Simulation summary

- orthorhombic ZrMoSi (Pnma, orthorhombic), (010) slab, 3.5 Å slab: DFT (PBEsol) surface energy σ 2.6 J m-2
- V5Ru2 (C2/m), (001) surface, 13.1 Å film: r2SCAN+SOC (remark: doubtful: it includes the strain energy of another functional's geometry) surface energy σ 3.2 J m-2
- hexagonal Nb<sub>2</sub>V<sub>3</sub>Al (P6<sub>3</sub>/mmc, hexagonal), (10-10) slab, 4.2 Å slab: HSE06 hybrid DFT (remark: doubtful: it includes the strain energy of another functional's geometry) surface energy σ 2.6 J m-2
- tetragonal HfS (I4<sub>1</sub>md, tetragonal), (110) slab, 11.9 Å slab: HSE06 hybrid DFT (remark: doubtful: it includes the strain energy of another functional's geometry) surface energy σ 1.7 J m-2